Simulation summary

Q: What does vdW-DF3-opt2 give for Zr₂Ta₂WC₅(1 0 0) surface in C2/m (18.4 Å film)?
A: The electron work function is 4.5 eV.

Task: estimate the HSE06 result for PtNiAl₂(1 1 0) surface in Fm3̄m (6.3 Å film) (remark: doubtful).
Answer: electron work function 4.9 eV